First-principles data

Task: estimate the r²SCAN result for neutral antisite Nb on the W sublattice in NbWS$_{4}$ (P$\bar{6}$m2) (calculated in a cell of 24 atoms) (remark: doubtful).
Answer: density of states within about 0.4 eV of the Fermi level 0.459 states/eV per atom

Q: What does PBE give for a HfSnO$_{4}$(010) slab (Cmmm) (3.4 Å thick)?
A: The work function is 6.06 eV.

Q: What does PBE give for a (110) film of PdNi3 (about 8 Å thick ({111} on the underlying cubic axes), with In for the outermost Pd)?
A: The work function is 4.45 eV.

Q: What does PBE give for a neutral Pb vacancy (site 5 of 5) in Pb$_{5}$CdS$_{5}$Te (P1) (calculated in a cell of 24 atoms)?
A: The mean outward shift of the defect site's first shell of neighbours is 0.187 Å and the largest shift of a host atom is 0.831 Å.

Task: estimate the r²SCAN+D4 result for neutral H in an interstitial position in Te-I (calculated in a cell of 27 atoms).
Answer: computed gap between filled and empty levels 0.000 eV

Q: What does PBEsol give for ordered Ge$_{0.5}$Si$_{0.5}$O$_{2}$ (C2)?
A: The energy of formation is -2.27 eV/atom.

Q: What does PW91 give for a wurtzite MgTe(11$\bar{2}$0) slab (P6$_{3}$mc) (11.4 Å thick)?
A: The ionization energy is 5.86 eV.

Task: estimate the rigid-ion Morse (force field) result for Sc2Ti2O7 (C2/m).
Answer: volume 13.2 Å³/atom

Q: What does rev-vdW-DF2 give for Ti-site Zr in TiTaTe$_{4}$ (P$\bar{3}$m1) (substitution level 1/4)?
A: The lattice constant a is 3.732 Å, the lattice constant c is 13.42 Å, the mean distance from the doped site to its 6 nearest neighbours is 2.852 Å and the change in volume per atom is 1.493 %.

Task: estimate the r²SCAN result for neutral antisite Sn on the Ge sublattice (site 1 of 6) in ordered Sn$_{0.25}$Si$_{0.25}$Ge$_{0.5}$ (P3m1) (relative to the pure elements, supercell of 36 atoms) (remark: doubtful: it includes the strain energy of another functional's geometry).
Answer: defect formation energy -0.12 eV

Q: What does PBEsol give for In$_{6}$P$_{3}$Sb$_{2}$As (Cm)?
A: The bulk modulus is 54 GPa.

Task: estimate the LDA result for the (010) surface of β-ZrSi (Cmcm) (14.8 Å film).
Answer: work function 3.59 eV

Task: estimate the MACE-MPA-0 (machine-learned potential) result for a Hg$_{3}$Zn$_{2}$CdS$_{3}$Se$_{3}$(10$\bar{1}$0) slab (P31m) (6.2 Å thick).
Answer: surface energy 0.20 J/m2

Q: What does PBEsol give for a W$_{2}$MoSi$_{6}$(100) slab (C2/m) (11.7 Å thick)?
A: The work function is 4.51 eV.

Task: estimate the PBEsol result for MoSi2-type CuZr$_{2}$.
Answer: density of states within about 0.2 eV of the Fermi level 0.619 states/eV per atom and mean Fermi velocity 4.089 10⁵ m/s

Task: estimate the PET-OMat-S (machine-learned potential) result for Hf$_{2}$Nb$_{4}$B$_{3}$C$_{2}$ (C2).
Answer: energy of formation -0.62 eV/atom

Q: What does LDA give for In$_{2}$GaAlN$_{4}$ (P3m1)?
A: The computed band gap is 0.50 eV.

Q: What does r²SCAN give for BaCaTi$_{2}$O$_{6}$ (Amm2)?
A: The computed widest gap near the Fermi level is 2.592 eV and the computed gap between filled and empty levels is 2.592 eV.

Q: What does LDA give for a FePtNi$_{2}$(110) slab (Pmmm) (4.2 Å thick)?
A: The density of states within about 0.2 eV of the Fermi level is 1.091 states/eV per atom, the spin polarisation near the Fermi level is -58.52 % and the largest spin moment on one atom is 3.012 μB.

Q: What does r²SCAN give for a perovskite BaZrS$_{3}$(100) slab (Pnma) (7.1 Å thick)?
A: The mean distance to the nearest neighbour is 2.568 Å, the distance between the film's outermost nuclei is 6.294 Å and the shortest distance between two atoms is 2.342 Å.

Task: estimate the PBE+D3(BJ) result for SnReS$_{4}$ (P$\bar{6}$m2).
Answer: lattice constant a 3.415 Å and lattice constant c 11.66 Å

Task: estimate the PBE result for an In$_{2}$GaAs$_{2}$Sb(11$\bar{2}$0) slab (P3m1) (6.5 Å thick).
Answer: electron affinity 4.51 eV

Task: estimate the LAK result for Pb$_{3}$ZrTiSnO$_{9}$ (Pm) (remark: doubtful: it includes the strain energy of another functional's geometry).
Answer: energy of formation -2.43 eV/atom

Q: What does r²SCAN+rVV10 give for ordered In$_{0.5}$Al$_{0.5}$Br$_{2}$ (P$\bar{1}$)?
A: The computed band gap is 2.28 eV.